PBEsol+DMFT predicts that MnPt4Co3Ni (Imm2, No. 44) has a largest lasting moment of a d shell in the paramagnet of 3.666 μB and a largest instantaneous moment of a d shell of 3.818 μB.
PBEsol+DMFT predicts that a neutral Mo vacancy defect (next to 8 Mo and 4 Pt) in Mo6CoPt (P4/mmm, No. 123) (32-atom supercell) has a largest lasting moment of a d shell in the paramagnet of 0.460 μB and a largest instantaneous moment of a d shell of 1.776 μB.
PBEsol+DMFT predicts that a (110)-oriented ScInMnSe3 surface (Cmcm, No. 63) (11.1-Å-thick slab) (remark: not the ground state) has a largest lasting moment of a d shell in the paramagnet of 4.250 μB and a largest instantaneous moment of a d shell of 4.316 μB.
PBEsol+DMFT predicts that a (101)-oriented SrRu2Ge2 surface (I4/mmm, No. 139) (11.9-Å-thick slab) has a largest lasting moment of a d shell in the paramagnet of 0.239 μB, a largest instantaneous moment of a d shell of 1.451 μB and a mass enhancement of the quasiparticles of 1.197.
PBEsol+DMFT gives Mn substituting for W in hP12-WB2 (P63/mmc) (1 in 16) a largest lasting moment of a d shell in the paramagnet of 0.694 μB and a largest instantaneous moment of a d shell of 2.120 μB.
PBEsol+DMFT gives ruthenium diboride (Pmmn, No. 59) a largest lasting moment of a d shell in the paramagnet of 0.034 μB and a largest instantaneous moment of a d shell of 1.503 μB.
PBEsol+DMFT gives W at the Mo position in Hf2MoFe3 (R-3m, No. 166) (substituted fraction x = 1/4) (remark: not the ground state) a largest lasting moment of a d shell in the paramagnet of 0.441 μB and a largest instantaneous moment of a d shell of 1.838 μB.
PBEsol+DMFT gives Ge at the Al position in NbCo4Al (F-43m, No. 216) (substituted fraction x = 1/4) a largest lasting moment of a d shell in the paramagnet of 0.307 μB and a largest instantaneous moment of a d shell of 1.751 μB.
PBEsol+DMFT predicts that a (100)-oriented LaRhPtAl2 surface (P4/nmm, No. 129) (4.3-Å-thick slab) has a largest lasting moment of a d shell in the paramagnet of 0.020 μB, a largest instantaneous moment of a d shell of 1.161 μB and a mass enhancement of the quasiparticles of 1.010.
PBEsol+DMFT predicts that N at the B position in WC-type ruthenium monoboride (N doping level: 25%) has a largest lasting moment of a d shell in the paramagnet of 0.063 μB and a largest instantaneous moment of a d shell of 1.567 μB.
PBEsol+DMFT gives Zr3MoSi2 (Pmc21, No. 26) a largest lasting moment of a d shell in the paramagnet of 0.095 μB and a largest instantaneous moment of a d shell of 1.773 μB.
PBEsol+DMFT gives VSn3S8 (R-3m) a largest lasting moment of a d shell in the paramagnet of 0.980 μB and a largest instantaneous moment of a d shell of 1.879 μB.
PBEsol+DMFT gives Si at the O position (next to 2 Nb and 1 Sc) in wolframite-type scandium niobate (P2/c, No. 13) (Si doping level: 12.5%) a largest lasting moment of a d shell in the paramagnet of 0.000 μB and a largest instantaneous moment of a d shell of 1.462 μB.
PBEsol+DMFT gives Fe4CoAl2 (R-3m) a largest lasting moment of a d shell in the paramagnet of 1.835 μB and a largest instantaneous moment of a d shell of 2.340 μB.
PBEsol+DMFT predicts that the (100) surface of MnAg3S4 (I-42m) (11.2 Å film) has a largest lasting moment of a d shell in the paramagnet of 2.913 μB and a largest instantaneous moment of a d shell of 3.255 μB.
PBEsol+DMFT predicts that Mn2FeIr (Fm-3m) has a largest lasting moment of a d shell in the paramagnet of 3.340 μB and a largest instantaneous moment of a d shell of 3.560 μB.